{"compound": "LiLuSTe", "space_group": "P3m1", "system": "(11-20) surface, 12.2 Å film", "method": "PET-OMAD-S+D3(BJ) (machine-learned potential)", "surface energy γ [J/m²]": 0.78}
{"compound": "intermetallic Mg3Ga", "space_group": "Pm-3m", "system": "(111) face, 5.0 Å thick film", "method": "HSE06", "calculated E_gap [eV]": 0.00}
{"compound": "Mo3Se3STe2", "space_group": "Cm", "method": "rVV10", "bulk elastic modulus [GPa]": 47}
{"compound": "rubidium niobium chloride Rb2NbCl6", "space_group": "Fm-3m", "system": "(111) face, 23.0 Å thick film", "method": "PBEsol", "DOS within ~0.2 eV of EF [states/eV per atom]": 1.105}
{"compound": "intermetallic CoAu2CuSn4", "space_group": "P2/m", "method": "PBEsol", "DOS within ~0.4 eV of EF [states/eV per atom]": 0.485}
{"compound": "Ga5N2P2As", "space_group": "Imm2", "system": "(100) face, 5.5 Å thick film", "method": "r2SCAN", "ionization potential [eV]": 4.90}
{"compound": "Ge2STe", "space_group": "R3m", "system": "(11-20) surface, 6.0 Å film", "method": "MACE-MPA-0 (machine-learned potential)", "surface energy γ [J/m²]": 0.29}
{"compound": "AlSb (aluminum antimonide)", "system": "substitutional Br impurity at the Sb site (Br_{Sb}), 1 of 16 replaced", "method": "B3LYP", "calculated width of the largest electronic gap close to EF [eV]": 1.206, "calculated E_gap (HOMO-LUMO) [eV]": 0.795, "total spin magnetic moment of the cell [μB]": 0.000, "maximum spin magnetic moment on a single atom [μB]": 0.000, "measured": "undoped AlSb (zincblende, F-43m): band gap 1.6 eV (0 K)"}